LDA run on GaCa4Sb in No. 123, neutral Sb monovacancy, 24-atom cell, from the pure elements finished: E_form = 3.6 eV